Computed values

With PBEsol+SOC, we obtain for Po<sub>3</sub>Se (space group #229) (remark: doubtful: it includes the strain energy of another functional's geometry) an enthalpy of mixing ΔH<sub>mix</sub> with respect to pure Pm-3m polonium and Pm-3m selenium of 0.114 meV atom⁻¹.